r²SCAN gives CaAuAs (P63/mmc) an interband ε2 (0.5 eV) of 8.4, an interband ε2 (0.75 eV) of 10, an interband ε2 (1 eV) of 10, an interband ε2 (1.25 eV) of 8.3, an interband ε2 (1.5 eV) of 6.4 and an interband ε2 (2 eV) of 20.

r²SCAN gives rhombohedral ThLaN₂ (No. 166) an interband ε2 (0.5 eV) of 5.8, an interband ε2 (0.75 eV) of 6.7, an interband ε2 (1 eV) of 4.7, an interband ε2 (1.25 eV) of 2.4, an interband ε2 (1.5 eV) of 1.3 and an interband ε2 (2 eV) of 0.45.

r²SCAN predicts that tetragonal ZnRu₄Hf₃ (No. 123) has an interband ε2 (0.5 eV) of 33, an interband ε2 (0.75 eV) of 17, an interband ε2 (1 eV) of 10, an interband ε2 (1.25 eV) of 12, an interband ε2 (1.5 eV) of 15 and an interband ε2 (2 eV) of 21.

r²SCAN gives Hf3Ni20B6 (Fm-3m) an interband ε2 (3 eV) of 15 and an interband ε2 (5 eV) of 9.1.

r²SCAN predicts that tetragonal Rh₄ScCa₂As₃ (No. 115) has an interband ε2 (3 eV) of 14 and an interband ε2 (5 eV) of 7.0.

r2SCAN+rVV10 predicts that BaZnSb2 (Pnma) has an interband ε2 (3 eV) of 19 and an interband ε2 (5 eV) of 8.9.

r²SCAN gives monoclinic MoWLa₂C₃ (No. 8) an interband ε2 (3 eV) of 11 and an interband ε2 (5 eV) of 9.4.

r²SCAN gives rhombohedral Ga₈Zn₆Ag (No. 148) an interband ε2 (0.5 eV) of 214, an interband ε2 (0.75 eV) of 112, an interband ε2 (1 eV) of 75, an interband ε2 (1.25 eV) of 62, an interband ε2 (1.5 eV) of 53 and an interband ε2 (2 eV) of 34.

r²SCAN gives HfIr4Sn6 (I-42m) an interband ε2 (0.5 eV) of 51, an interband ε2 (0.75 eV) of 27, an interband ε2 (1 eV) of 16, an interband ε2 (1.25 eV) of 13, an interband ε2 (1.5 eV) of 12 and an interband ε2 (2 eV) of 12.

r²SCAN gives NaRh2O4 (Pnma) an interband ε2 (3 eV) of 6.9 and an interband ε2 (5 eV) of 6.4.

r²SCAN predicts that orthorhombic Ga₆Cu₆Y (No. 71) has an interband ε2 (3 eV) of 17 and an interband ε2 (5 eV) of 7.6.

r²SCAN predicts that Ga2Hf5N3 (R-3m) has an interband ε2 (3 eV) of 14 and an interband ε2 (5 eV) of 5.9.

r²SCAN gives YPbSn (Cmcm) an interband ε2 (3 eV) of 12 and an interband ε2 (5 eV) of 6.6.

r²SCAN predicts that tetragonal AuPd₂Mg (No. 123) has an interband ε2 (3 eV) of 9.8 and an interband ε2 (5 eV) of 4.7.

r²SCAN gives YMgFe4 (F-43m) an interband ε2 (0.5 eV) of 81, an interband ε2 (0.75 eV) of 57, an interband ε2 (1 eV) of 53, an interband ε2 (1.25 eV) of 32, an interband ε2 (1.5 eV) of 21 and an interband ε2 (2 eV) of 17.

r²SCAN predicts that tetragonal AgSmAs₂ (No. 129) has an interband ε2 (0.5 eV) of 24, an interband ε2 (0.75 eV) of 13, an interband ε2 (1 eV) of 12, an interband ε2 (1.25 eV) of 11, an interband ε2 (1.5 eV) of 9.6 and an interband ε2 (2 eV) of 12.

r2SCAN+rVV10 predicts that monoclinic Sb₃O₂S₂ (No. 12) has an interband ε2 (3 eV) of 11 and an interband ε2 (5 eV) of 7.8.

r²SCAN gives tetragonal Cu₂TiSc₃ (No. 99) an interband ε2 (3 eV) of 7.8 and an interband ε2 (5 eV) of 6.6.

r²SCAN gives orthorhombic Ni₅SrSb₃ (No. 63) an interband ε2 (0.5 eV) of 66, an interband ε2 (0.75 eV) of 48, an interband ε2 (1 eV) of 36, an interband ε2 (1.25 eV) of 26, an interband ε2 (1.5 eV) of 20 and an interband ε2 (2 eV) of 14.

r²SCAN gives monoclinic SnCuPd₄ (No. 12) an interband ε2 (3 eV) of 9.7 and an interband ε2 (5 eV) of 5.6.

r²SCAN gives cubic Ni₆Sc₂C (No. 225) an interband ε2 (3 eV) of 15 and an interband ε2 (5 eV) of 10.

r²SCAN gives trigonal Zn₂Au₇ (No. 164) an interband ε2 (0.5 eV) of 88, an interband ε2 (0.75 eV) of 26, an interband ε2 (1 eV) of 14, an interband ε2 (1.25 eV) of 8.0, an interband ε2 (1.5 eV) of 4.9 and an interband ε2 (2 eV) of 3.5.

r²SCAN predicts that cubic Sc₃GeN (No. 221) has an interband ε2 (3 eV) of 9.8 and an interband ε2 (5 eV) of 11.

r²SCAN gives hexagonal GaCuMg (No. 189) an interband ε2 (0.5 eV) of 117, an interband ε2 (0.75 eV) of 92, an interband ε2 (1 eV) of 54, an interband ε2 (1.25 eV) of 33, an interband ε2 (1.5 eV) of 24 and an interband ε2 (2 eV) of 19.

r²SCAN gives La2PdSn4 (Amm2) an interband ε2 (3 eV) of 15 and an interband ε2 (5 eV) of 9.3.

r²SCAN predicts that orthorhombic Zn₄Mg (No. 63) has an interband ε2 (0.5 eV) of 150, an interband ε2 (0.75 eV) of 134, an interband ε2 (1 eV) of 79, an interband ε2 (1.25 eV) of 59, an interband ε2 (1.5 eV) of 47 and an interband ε2 (2 eV) of 26.

r²SCAN gives MgGa2 (P63/mmc) an interband ε2 (0.5 eV) of 20, an interband ε2 (0.75 eV) of 19, an interband ε2 (1 eV) of 22, an interband ε2 (1.25 eV) of 22, an interband ε2 (1.5 eV) of 26 and an interband ε2 (2 eV) of 86.

r²SCAN predicts that RbAg2(CO3)2 (P-1) has an interband ε2 (3 eV) of 0.53 and an interband ε2 (5 eV) of 0.25.

r²SCAN gives triclinic AuPt₆B₃ (No. 1) an interband ε2 (0.5 eV) of 108, an interband ε2 (0.75 eV) of 59, an interband ε2 (1 eV) of 41, an interband ε2 (1.25 eV) of 31, an interband ε2 (1.5 eV) of 25 and an interband ε2 (2 eV) of 20.

r²SCAN predicts that α-ThSi2-type calcium disilicide has an interband ε2 (0.5 eV) of 44, an interband ε2 (0.75 eV) of 45, an interband ε2 (1 eV) of 43, an interband ε2 (1.25 eV) of 24, an interband ε2 (1.5 eV) of 19 and an interband ε2 (2 eV) of 10.

r²SCAN gives orthorhombic Zn₅AuLa₂ (No. 63) an interband ε2 (0.5 eV) of 81, an interband ε2 (0.75 eV) of 73, an interband ε2 (1 eV) of 51, an interband ε2 (1.25 eV) of 36, an interband ε2 (1.5 eV) of 25 and an interband ε2 (2 eV) of 17.

r²SCAN predicts that TiCoPdAl (F-43m) has an interband ε2 (0.5 eV) of 25, an interband ε2 (0.75 eV) of 44, an interband ε2 (1 eV) of 33, an interband ε2 (1.25 eV) of 27, an interband ε2 (1.5 eV) of 22 and an interband ε2 (2 eV) of 21.